Simulation summary

With PBE+D3(BJ), we obtain for a neutral S vacancy in Janus PtSSe (P3m1) (27-atom cell, from the pure elements) an E_form of 2.21 eV.
Calculations on C_N (next to 1 Ge) in CdGeN2 (P3m1) (25% C doping) with GGA-PBEsol yield a near-Fermi-level density of states (DOS, window half-width ≈ 0.4 eV) of 0.221 states/eV per atom.
With GGA-PBE, we obtain for L21 ZrCu2Al a near-Fermi-level density of states (DOS, window half-width ≈ 0.2 eV) of 0.310 states/eV per atom and a Fermi velocity averaged over the Fermi surface of 7.190 10⁵ m/s.
Calculations on the PtGe2 (010) surface (Pnnm) (film 6.2 angstroms in thickness) with r²SCAN yield a near-Fermi-level density of states (DOS, window half-width ≈ 0.2 eV) of 0.516 states/eV per atom.